wurtzite-derived zinc silicon nitride (uniaxial [100] strain of +1.5%) was studied in PBEsol, where its volume equals 10.4 Å³/atom.

Within MACE-MPA-0 (machine-learned potential), InAl3O6 (C2/m, monoclinic) is found to have a shear modulus (Hill average) of 80.86 GPa, a Young's modulus (Hill average) of 204.4 GPa, a Poisson's ratio (Hill average) of 0.264, a longitudinal speed of sound in a polycrystal of 7.589 km/s, a transverse speed of sound in a polycrystal of 4.299 km/s and an elastic Debye temperature of 638.5 K.

Within PBE, Mg3SSe2 (Imm2, orthorhombic) (remark: doubtful) is found to have a hole mass (harmonic mean over directions) of 1.067 m_e.

Within PBE, TaBGe2 (R3m, rhombohedral) is found to have a computed band gap of 0.00 eV.